First-principles data

diamond cubic Si in Fd-3m, interstitial Si, charge -1, spin 1/2, about C2v symmetry, nucleus: Si with 4 Si at 2.35 to 2.37 Å, 2.95 Å from the atom with the most spin, mean of 4 alike / r2SCAN on HSE06 geometries (remark: probably depends on the cell's size; sensitive to the k-mesh; the isotropic part lacks core polarization) / isotropic HFCC of ²⁹Si -91.9 MHz / ²⁹Si dipolar hyperfine coupling T (A∥ = a_iso + 2T) -2.27 MHz
Br⁺ fragment ion production via e⁻ + FeBr2 → FeBr + Br⁺ + 2e⁻ in the gas phase / ωB97M-V//ωB97X-D3(BJ) (remark: not checked against measurements; a ground state's spin is unsure) / reaction threshold energy from thermochemistry at 0 K 15.83 eV
Ta in Im-3m, Ru on Ta's site at the top of the slip by 1/2[1-11] on (110) / PBEsol on r2SCAN geometries (remark: not checked against measurements) / segregation energy at the site closest to the fault plane (negative = bound) 0.274 eV / segregation energy at the lowest-energy site near the fault (negative = bound) 0.016 eV
bixbyite indium oxide, N–N complex (N_O–N_O), charge +1, spin 1/2, about C2 symmetry, nucleus: In with 5 O at 2.11 to 2.24 Å and 1 N at 2.30 Å, 2.3 Å from the atom with the most spin, mean of 2 alike / HSE / ¹¹⁵In nuclear quadrupole coupling constant -115 MHz / asymmetry parameter η 0.73 / spin density integrated over the atom's Voronoi cell 0.002 electrons / net s-electron spin within the atom's projector augmented-wave sphere -0.001 electrons / l = 1 component of the spin population in the atom's PAW sphere 0.001 electrons / d-orbital spin population in the atom's PAW sphere 0.002 electrons
otherwise H-covered 4H-SiC(0001) with bilayer steps, reaction Br* + H* → HBr(g) (recombinative desorption) at two neighbouring atoms of a step's edge (C-Br and C-H), 2.62 nm² cell / rev-vdW-DF2//r2SCAN+rVV10 (remark: not checked against measurements) / reaction energy ΔE_r to the isolated products 3.24 eV
hafnon (hafnium silicate), F interstitial (F_i) / r2SCAN with HSE06 band edges + a polaron self-interaction correction (remark: a lower state may be missing; a charge may not be stable; the host's gap may be too narrow; the carriers probably lie mostly on the host's atoms) / (0/-) charge transition level above the VBM 2.34 eV / (0/-) charge transition level below the CBM 4.90 eV
HBr adsorbate on a hydroxylated monoclinic HfO2(001) surface with a bridging OH coverage of 7.6 per nm², coverage 0.95 per nm², reacted: split into Br (on Hf) and H (on O), 1 Br-H bond opened / RPBE-D3//r2SCAN+rVV10 (remark: not checked against measurements; other products may be lower) / reaction energy for chemisorption from the gas, with reaction at the surface (negative = exothermic) -1.35 eV
reaction Mo((CH3)3CN)2(N(CH3)2)2* → Mo(CH3C(CH2)(CH3)N)((CH3)3CN)(N(CH3)2)2* + H* on Si-terminated hexagonal MoSi2(10-11) / optB88-vdW//rev-vdW-DF2 (remark: the same calculation in rev-vdW-DF2 missed its lab check; a lower path, on which other bonds change too, may exist) / forward barrier E_a,fwd, referenced to the adsorbed reactant 1.70 eV / E_TS − E(gas-phase reactant) -0.70 eV
hydroxylated α-Al2O3(0001) slab bearing 15.3 bridging OH per square nanometer of surface, band of the bend of OH bonded to two Al (the 3rd highest in wavenumber of 3 such; one mode per cell) at the reacting site before the step O-H* + HfCl4 → O-HfCl3* + HCl, 1.4 nm² per periodic cell / GGA-PBEsol (remark: not checked against measurements; less sure, as it couples to atoms that were held) / absolute IR intensity A per cell (E-field perpendicular to the surface) 4.5 km/mol
the reaction CF2CO* → CFCO* + F* on Ru(0001) / RPBE//rev-vdW-DF2 (remark: not checked against measurements) / reaction energy at infinite separation of the adsorbed species -0.68 eV
clean Ge(001)-(2×1), reaction AsH3(g) → AsH2* + H* (dissociative adsorption; AsH2 goes to the Ge atom and H to the Sn atom) at neighbouring atoms of two dimers in one row (bare Ge and bare Sn), in-plane supercell area 2.56 nm² / RPBE//r2SCAN+rVV10 (remark: not checked against measurements; the adsorbed state is at another site) / binding energy before reaction (negative if bound) -0.22 eV
H2(ads) → 2 H(ads) on Mo(110) with 6.2 preadsorbed Br atoms per nm², slab cell with a surface area of 1.12 nm² / optB88-vdW//rev-vdW-DF2 (remark: the same calculation in rev-vdW-DF2 missed its lab check on clean surfaces' barriers) / forward barrier E_a,fwd, referenced to the adsorbed reactant 0.09 eV / transition-state energy relative to the separately adsorbed products 0.98 eV / E_TS − E(gas-phase reactant) -0.18 eV / E_TS(covered) − E_TS(clean), both relative to the gas phase 0.08 eV
gas-phase dissociative electron attachment e⁻ + SiMe2(nPr) → SiMe(nPr) + CH3⁻ / CCSD(T)//ωB97X-D3(BJ) (remark: not checked against measurements) / reaction threshold energy from thermochemistry at 0 K 2.58 eV
Br atom loss from gaseous NbBr5 to form NbBr4 / ωB97M-V//ωB97X-D3(BJ) (remark: not checked against measurements; far from the other functionals) / BDE at 0 K 1.88 eV
Hf2Si2O5N2 glass, reaction Hf-O + H2O → Hf-OH + H-O of one molecule with one Hf-O bond, at the bond with the lowest TS energy found / rev-vdW-DF2 on r2SCAN+rVV10 geometries (remark: barely checked against measurements; a learned potential made the glass; probably about 0.2 eV too low, to judge by coupled cluster on molecules; the search is unsure in glasses with a metal; the attacked bond doesn't fully break) / E_a (from the molecule's lowest state next to the bond) 0.80 eV
polar orthorhombic (Pca21) HfO2 with Gd on 3.12% of the cation sites and Nb on 3.12% of the cation sites, stress-free, one quasi-random Hf30GdNbO64 cell, lowest unconstrained path found for polarization reversal in 32 formula units / HSE06 on r2SCAN+rVV10 geometries (remark: not checked against measurements) / ferroelectric switching energy barrier 67.5 meV per formula unit
(CH3)3CN-covered Si-terminated TaSi2(10-12), slab cell with a surface area of 2.04 nm² / r2SCAN+rVV10//rev-vdW-DF2 (remark: not checked against measurements) / average formation energy per adsorbate at a coverage of 0.5 nm⁻², relative to gas-phase CH4, NH3 and H2 1.87 eV / average formation energy per adsorbate at a coverage of 1.0 nm⁻², relative to gas-phase CH4, NH3 and H2 1.89 eV / average formation energy per adsorbate at a coverage of 1.5 nm⁻², relative to gas-phase CH4, NH3 and H2 1.98 eV / average formation energy per adsorbate at a coverage of 2.0 nm⁻², relative to gas-phase CH4, NH3 and H2 1.99 eV / average formation energy per adsorbate at a coverage of 2.5 nm⁻², relative to gas-phase CH4, NH3 and H2 2.04 eV / average formation energy per adsorbate at a coverage of 2.9 nm⁻², relative to gas-phase CH4, NH3 and H2 2.13 eV
gaseous Zr(MeCp)(OMe), name: methoxo(methylcyclopentadienyl)zirconium / ωB97M-V//ωB97X-D3(BJ) / cation relaxation energy (E_relaxed − E_neutral geometry) -0.06 eV
pseudomorphic Nb on a WS2 monolayer, 2-monolayer film / r2SCAN+rVV10 / vacuum level relative to the Fermi level 4.20 eV / min. distance, first deposited layer to substrate sulfur atoms 2.51 Å / mean Bader charge per first-layer atom 0.56 e / abs(μ_spin) per atom (Hirshfeld, top layer) 0.48 Bohr magnetons / top-layer d-band center, ε_d − E_F 0.85 eV
Ruddlesden-Popper Sr2TiO4, (001) film clamped to the lattice of SrVO3, space group I4/mmm, the ideal Ruddlesden-Popper cell's axes a ≤ b / r2SCAN+rVV10 (remark: this method missed its lab check; r2SCAN+rVV10 missed a lab check of how strain shifts anatase's soft mode) / a-axis soft-mode frequency 173 cm-1 / frequency of the b-polarised soft phonon 173 cm-1 / polar soft-mode frequency ω_SM along c 220 cm-1 / relative contribution of the soft mode to the lattice dielectric constant along a 0.44 / soft-mode dielectric strength normalised to the sum over all polar phonons (E ∥ b) 0.44 / relative contribution of the soft mode to the lattice dielectric constant along c 0.32
AlH(CH3)Cl(ads) → AlHCl(ads) + CH3(ads) on mixed-terminated (Al/Co) CoAl(110) / optB88-vdW//rev-vdW-DF2 (remark: this method puts whole depositions too far uphill) / reaction energy at infinite separation of the adsorbed species -0.12 eV
gas-phase ion-pair formation e⁻ + MoOCl(OEt) → MoO(OEt)⁺ + Cl⁻ + e⁻ / B2GP-PLYP-D3(BJ)//ωB97X-D3(BJ) (remark: not checked against measurements) / reaction threshold energy from thermochemistry at 0 K 8.33 eV
interstitial F at the coincidence interface of C54 TiSi2(001) with two sheets of graphene, one solute atom per 0.59 nm², matched at 1:4 surface cells, rotated by 0.1°, graphene strained by -2.8% and -3.4%, with a the shortest axis and c the longest / rev-vdW-DF2 (remark: not checked against measurements; an idealized interface, with no sites tried inside the graphene) / segregation energy of the most favorable segregation site, with respect to an interstitial site in bulk TiSi2 (negative for binding) -3.37 eV
the gas-phase reaction SiMe3(OMe) + H2O → SiMe2(OH)(OMe) + CH4 / ωB97M-V//PBE0-D3(BJ) / enthalpy change of the reaction at 298 K -113.3 kJ/mol / Gibbs free energy change of the reaction at 298 K and 1 bar -111 kJ/mol / Gibbs free energy change of the reaction at 500 K and 1 bar -110 kJ/mol / Gibbs free energy change of the reaction at 700 K and 1 bar -108 kJ/mol
gas-phase reaction HfCl4 + Si(OCH3)(OSiH3)3 → Hf(CH3O)Cl3 + SiCl(OSiH3)3, second reactant: a molecular model of a methoxy group; surface modeled: silica / PBE0-D3(BJ)//ωB97X-D3(BJ) (remark: not checked against measurements; the saddle lies below the separated products; another of the model's groups binds in the highest saddle, which may lie too low) / ΔH‡(298 K) relative to separated reactants on the singlet surface 1.7 kJ/mol
titanium-doped Hf0.5Zr0.5O2, monoclinic P21/c polymorph, 3.12% cation-site doping, cell and ions relaxed to zero stress, single Zr16Hf15TiO64 SQS cell / r²SCAN (remark: not checked against measurements) / smallest pseudocubic lattice constant 5.124 Å / intermediate pseudocubic lattice constant 5.195 Å / largest of the three pseudocubic cell lengths 5.308 Å
β-Ga2O3:In (C2/m, [In] = 9.5×10²⁰ cm⁻³, on 2.5% of Ga sites), periodic supercell, dopant charge state q = 0, site next to 6 O, undoped r2SCAN cell parameters, SOC not included / r²SCAN (remark: not checked against measurements) / ΔE_V on doping (host-core aligned) -0.007 eV / VBM spectral weight 99 % / fraction of the valence band edge state on indium 0.3 % / energy shift of the bottom of the conduction band on doping, with the cores of the host atoms lined up 0.010 eV / CBM spectral weight 100 % / CBM weight on In 2.3 %
CH3CH2C on the Si-terminated (110) surface of Mo3Si / rev-vdW-DF2 / nearest surface Si distance from adsorbate C 1.92 Å / nearest surface Mo distance from adsorbate C 2.12 Å / max. C-C bond length (adsorbate) 1.53 Å / largest C-H bond length inside the adsorbate 1.11 Å
amorphous InGaZnO_x (In/Ga/Zn molar ratio 1/2/1), O atom (of a hydroxyl; neighbours Ga at 2.03 Å (which has 5 O), Ga at 2.05 Å (5 O), Zn at 2.22 Å (5 O); H at 0.981 Å; 0.98 Å from the defect) at interstitial H (charge +1; as a hydroxyl; nearest metals Ga at 2.4 Å, Ga at 2.4 Å, Zn at 2.4 Å, Ga at 2.7 Å and Zn at 2.9 Å), 1 eV line broadening, absolute energy scale set by the measured peak of ZnO / r2SCAN with a full core hole (remark: not checked against measurements; a learned potential made the glass) / O K-edge XAS peak cross-section (1st of 3 peaks) 1.24 Mb / O K-edge XANES peak height (absolute cross section, 2nd of 3 peaks) 0.93 Mb / absolute height of the 3rd of 3 oxygen K-edge absorption peaks 1.03 Mb
transition state of the gas-phase ligand exchange Ni(CH2CHCH2)Cp + AlH(CH3)2 → NiHCp + Al(CH2CHCH2)(CH3)2, spin multiplicity 1, reaction step 1/2 / ωB97X-D3(BJ) (remark: spin-contaminated) / abs(ν_imag) 263 cm-1 / bond length d_Ni–Al of the additional bond between the two reacting species 2.67 Å / Ni–Al Mayer BO (additional inter-reactant bond) 0.22 / Σq_Hirshfeld (atoms of reactant 1) 0.19 e / magnitude of the net spin population on the first reactant's atoms 0.02
Mo(NMe2)4 adsorbed on hydroxylated anatase TiO2(001), with 4.7 terminal OH per nm², molecularly adsorbed at 0.78 per nm² / r2SCAN+rVV10 (remark: the gap nearly closes, so it's sensitive to the cell and method; the real surface's reconstruction is left out) / Bader charge on the adsorbate (net, positive for electron loss) 0.40 e / VL shift upon adsorption -1.61 eV
gas-phase dissociative electron attachment e⁻ + MoCpH(CO)2 → MoH(CO)2 + Cp⁻ / B2GP-PLYP-D3(BJ)//ωB97X-D3(BJ) (remark: not checked against measurements; a ground state's spin is unsure) / reaction threshold energy from thermochemistry at 0 K 2.72 eV